Task: estimate the DFT-PBE result for rock-salt SiC (space group Fm-3m) (remark: doubtful: it includes the strain energy of another functional's geometry).
Answer: ΔE relative to P63mc (form 1) 770.5 meV atom⁻¹